WSiC2 [P63/mmc] by r2SCAN meta-GGA -> ρ 10.64 g/cm³, atomisation energy per atom 6.72 eV/atom, DOS at EF 0.043 per eV per atom
Bi2SnTe4 [#166] by r²SCAN+rVV10 -> ρ 7.33 g/cm³, signed distance to the hull of all other phases (positive above) -4 meV per atom, atomisation energy per atom 2.93 eV/atom [measured: density 7.49 g/cm³ (trigonal, calculated from lattice parameters)]
Be3Te5 [#131] by r²SCAN+rVV10 -> ρ 5.30 g/cm³, atomisation energy per atom 3.30 eV/atom
rhombohedral perovskite KNbO3 by r2SCAN meta-GGA -> ρ 4.59 g/cm³, atomisation energy per atom 5.94 eV/atom [measured: KNbO3 (distorted perovskite, Amm2): density 4.62 g/cm³]
TiV2O7 [R-3] by r²SCAN+U+rVV10 -> ρ 2.94 g/cm³
NaSc3S4 [R-3m] by r2SCAN meta-GGA -> ρ 3.16 g/cm³, signed distance to the hull of all other phases (positive above) 7 meV per atom, atomisation energy per atom 5.18 eV/atom, DOS at EF 0.41 per eV per atom
Hf3TaBe4Ge4 [#187] by r2SCAN meta-GGA -> ρ 10.09 g/cm³, atomisation energy per atom 5.26 eV/atom, DOS at EF 0.219 per eV per atom
Y2Cu3Ga5 [P4mm] by DFT (PBEsol) -> ρ 7.05 g/cm³, signed distance to the hull of all other phases (positive above) 38 meV per atom, DOS at EF 0.35 per eV per atom
Cr2BeSiB2 [Amm2] by r2SCAN meta-GGA -> ρ 5.16 g/cm³, signed distance to the hull of all other phases (positive above) -33 meV per atom, atomisation energy per atom 4.97 eV/atom, DOS at EF 0.27 per eV per atom
Sc4Ir8GaAl2Sn [P4/mmm] by DFT (PBEsol) -> ρ 13.42 g/cm³, signed distance to the hull of all other phases (positive above) 14 meV per atom, DOS at EF 0.31 per eV per atom
AlWO4 [#65] by r²SCAN+U -> ρ 7.64 g/cm³, signed distance to the hull of all other phases (positive above) 13 meV per atom [measured: AlWO4 (C2/m): density 7.69 g/cm³ (single crystal)]
Ni2PdP [#63] by r2SCAN meta-GGA -> ρ 8.94 g/cm³, signed distance to the hull of all other phases (positive above) -25 meV per atom, atomisation energy per atom 4.68 eV/atom, DOS at EF 0.41 per eV per atom
ThFe4Sb12 [#204] by DFT (PBEsol) -> ρ 8.65 g/cm³, signed distance to the hull of all other phases (positive above) -55 meV per atom
monoclinic AlNbO4 [#12] by r2SCAN meta-GGA -> ρ 4.33 g/cm³, signed distance to the hull of all other phases (positive above) -27 meV per atom, atomisation energy per atom 6.66 eV/atom
Ni4O3(O2) [#166] by r²SCAN+U -> ρ 6.28 g/cm³, signed distance to the hull of all other phases (positive above) 52 meV per atom
BaGeO(TeO3)2 [C2] by r²SCAN+rVV10 -> ρ 6.09 g/cm³, atomisation energy per atom 4.60 eV/atom